First-principles data

niobium tungsten selenide NbWSe4 [C2/m], +2% biaxial strain in the (100) plane; GFN1-xTB (tight binding); density of states within about 0.4 eV of the Fermi energy 0.653 states/eV per atom